Calculated properties

At the DFT-HSE06 level, Ag5AtF4 in C2/m, no. 12 shows a theoretical electronic band gap of 0.33 eV.

At the r²SCAN+rVV10 level, PuK3Sb2Te6 in C2/m, no. 12 shows a theoretical electronic band gap of 0.97 eV.

At the DFT-HSE06 level, ordered Mg0.5Hg0.5Te in P3m1, no. 156 shows a theoretical electronic band gap of 1.03 eV.

At the DFT-HSE06 level, Cu2InAlSe4 in I-4 shows a theoretical electronic band gap of 1.47 eV.

At the DFT-r2SCAN level, Co2FeW in Fm-3m, no. 225 shows a theoretical electronic band gap of 0.00 eV.

According to DFT-HSE06, C7H6FNO in P21/c has a theoretical electronic band gap of 4.72 eV.

According to DFT-r2SCAN, PuCm6O12 in R-3, no. 148 has a theoretical electronic band gap of 0.00 eV.

At the DFT-HSE06 level, Bi3NbO7 in C2221 shows a theoretical electronic band gap of 3.05 eV.

At the DFT-HSE06 level, NpY3Tl3S8 in R-3m, no. 166 shows a theoretical electronic band gap of 1.84 eV.

According to DFT-r2SCAN, Al3Ca4Si in Pmm2, no. 25 has a theoretical electronic band gap of 0.00 eV.

According to DFT-HSE06, AgSr2Sb in Fm-3m, no. 225 has a theoretical electronic band gap of 0.28 eV.

At the DFT-HSE06 level, BaZnAs2 in I4/mmm shows a theoretical electronic band gap of 0.00 eV.

At the DFT-HSE06 level, BaCeBr6 in Cc shows a theoretical electronic band gap of 2.44 eV.

At the DFT-r2SCAN level, Ga3ZnCu4Sc2 in P-4m2, no. 115 shows a theoretical electronic band gap of 0.00 eV.

According to DFT-HSE06, InScAg2O4 in P-3m1, no. 164 has a theoretical electronic band gap of 2.18 eV.

According to DFT-HSE06, Pt12ZnO16 in Fm-3, no. 202 has a theoretical electronic band gap of 0.00 eV.

At the DFT-r2SCAN level, Pd3CaP in Aea2, no. 41 shows a theoretical electronic band gap of 0.00 eV.

According to r²SCAN+U, VLaF5 in C2/c, no. 15 has a theoretical electronic band gap of 2.16 eV.

According to DFT-HSE06, NiSc4Ge3 in Pmm2, no. 25 has a theoretical electronic band gap of 0.00 eV.

According to DFT-HSE06, C12H12BrIO2 in P-1, no. 2 has a theoretical electronic band gap of 4.42 eV.

At the DFT-HSE06 level, BeMgK2P2 in Ibam, no. 72 shows a theoretical electronic band gap of 2.40 eV.

According to DFT-r2SCAN, PtPd2Sb4 in C2/m, no. 12 has a theoretical electronic band gap of 0.00 eV.

At the DFT-HSE06 level, MgFe4(PO4)4 in P-1 shows a theoretical electronic band gap of 2.46 eV.

According to DFT-HSE06, ZrInCuS3 in P21/m, no. 11 has a theoretical electronic band gap of 1.04 eV.

At the DFT-HSE06 level, silver orthotellurate in R-3, no. 148 shows a theoretical electronic band gap of 1.21 eV.

According to DFT-HSE06, Rb4Ce3S8 in R-3m has a theoretical electronic band gap of 1.95 eV.

At the DFT-HSE06 level, TlRbCl2 in P4/mmm, no. 123 shows a theoretical electronic band gap of 3.00 eV.

At the DFT-HSE06 level, NpAcK2Se4 in P2/m, no. 10 shows a theoretical electronic band gap of 2.07 eV.

At the r²SCAN+rVV10 level, VMn2Tl2Te6 in C2/m, no. 12 shows a theoretical electronic band gap of 0.00 eV.

According to DFT-r2SCAN, MgZn2-type Os2Zr has a theoretical electronic band gap of 0.00 eV. In the lab, it shows a band gap of 0 eV (C14, a metal, no gap).

According to DFT-r2SCAN, Au6CuCa2 in P-3m1, no. 164 has a theoretical electronic band gap of 0.00 eV.

According to DFT-HSE06, Ag(BF4)2 in C2/m has a theoretical electronic band gap of 2.74 eV.